monoclinic Cu₂Al₂STe₃ (C2), substitutional phosphorus on the sulfur site (P_S), 1-in-4 replacement / HSE06 (remark: doubtful: it includes the strain energy of another functional's geometry) / substitution energy E_sub 1.85 eV
Ta2WMoSe8 (P3m1), I substituting for Se (site 1 of 8), 1 in 24 / optB88-vdW (remark: doubtful: it includes the strain energy of another functional's geometry) / substitution energy E_sub 0.20 eV
tetragonal Cs₂NbSeCl₅ (I4mm), substitutional tellurium on the selenium site (Te_Se), 1-in-4 replacement / HSE06 (remark: doubtful: it includes the strain energy of another functional's geometry) / substitution energy E_sub 0.89 eV
Ca2Pt4Zn3Sn (P-4m2), In substituting for Zn (5-fold site), 1 in 12 / SOGGA (remark: doubtful: it includes the strain energy of another functional's geometry) / substitution energy E_sub 0.09 eV
Pd3In (Pm-3m), Cd substituting for Pd, 1 in 24 / vdW-DF-cx (remark: doubtful: it includes the strain energy of another functional's geometry) / substitution energy E_sub -0.51 eV
hexagonal ScMn₆Sn₆ (P6/mmm), substitutional antimony on the tin site (Sb_Sn) (site 3 of 3), 1-in-18 replacement / PBEsol / substitution energy E_sub -0.25 eV
Ba3BiO (R-3m), Sb substituting for Bi, 1 in 7 / r2SCAN / substitution energy E_sub -0.28 eV
monoclinic Cd₇S₂Se₃Te₂ (Cm), substitutional iodine on the tellurium site (I_Te) (site 1 of 2), 1-in-6 replacement / HSE06 (remark: doubtful: it includes the strain energy of another functional's geometry) / substitution energy E_sub 0.79 eV
Rh2O3(II)-type alumina, substitutional indium on the aluminum site (In_Al), 1-in-16 replacement / r2SCAN+rVV10 (remark: doubtful: it includes the strain energy of another functional's geometry) / substitution energy E_sub 4.43 eV
rock-salt niobium carbide (Fm-3m), substitutional magnesium on the niobium site (Mg_Nb), 1-in-16 replacement / LDA (remark: doubtful: it includes the strain energy of another functional's geometry) / substitution energy E_sub 2.22 eV
tetragonal Ca₂Pd₃AuSi₄ (P-4m2), substitutional indium on the gold site (In_Au), 1-in-4 replacement / r2SCAN / substitution energy E_sub 0.84 eV
rock-salt yttrium phosphide (Fm-3m), substitutional sulfur on the phosphorus site (S_P), 1-in-16 replacement / MS-PBEl / substitution energy E_sub -1.44 eV
triclinic Co₇Al₁₂ (P-1), substitutional gallium on the aluminum site (Ga_Al) (site 4 of 6), 1-in-24 replacement / PET-OMat-S (machine-learned potential) / substitution energy E_sub 0.31 eV
InGaAl2P4 (I-4), Si substituting for Al (site 2 of 2), 1 in 10 / optB88-vdW (remark: doubtful: it includes the strain energy of another functional's geometry) / substitution energy E_sub 2.31 eV
orthorhombic Ti₃S (Cmcm), substitutional chlorine on the sulfur site (Cl_S), 1-in-6 replacement / PET-OMat-S (machine-learned potential) / substitution energy E_sub 2.18 eV
stannite-type Cu₂ZnSiTe₄, substitutional antimony on the copper site (Sb_Cu), 1-in-8 replacement / PET-OMAD-S (machine-learned potential) / substitution energy E_sub 2.36 eV
orthorhombic Sc₅Co₂Au (Fmmm), substitutional nickel on the gold site (Ni_Au), 1-in-4 replacement / HSE06 / substitution energy E_sub 1.11 eV
LaPdIn4Ga2 (P4/mmm), Cd substituting for In, 1 in 16 / rev-vdW-DF2 (remark: doubtful: it includes the strain energy of another functional's geometry) / substitution energy E_sub -0.04 eV
L12 TaCo₃ (Pm-3m), substitutional lead on the tantalum site (Pb_Ta), 1-in-8 replacement / SevenNet-l3i5 (machine-learned potential) / substitution energy E_sub 2.49 eV
Hf3Te2 (I4/mmm), Gd substituting for Hf (10-fold site), 1 in 15 / r2SCAN+D3(BJ) / substitution energy E_sub 0.82 eV
monoclinic Sr₂Mg₃Ag₂ (C2/m), substitutional zinc on the magnesium site (Zn_Mg) (next to 4 Ag and 2 Mg), 1-in-12 replacement / PET-OMat-S (machine-learned potential) / substitution energy E_sub 0.06 eV
orthorhombic Pb₈SSe₆Te (Cmmm), substitutional chlorine on the selenium site (Cl_Se) (site 2 of 2), 1-in-12 replacement / PBEsol / substitution energy E_sub -0.32 eV
monoclinic Sc₃SiTe₂ (C2/m), substitutional iodine on the tellurium site (I_Te) (site 2 of 3), 1-in-12 replacement / r2SCAN / substitution energy E_sub 0.78 eV
hexagonal CaRh₆Ge₃Sb (P-6m2), substitutional silicon on the germanium site (Si_Ge), 1-in-9 replacement / r2SCAN / substitution energy E_sub -0.51 eV